Simulation summary

Na3Ag3FeO4 in P63mc
functional: PBE+U
ΔHf: -1.06 eV per atom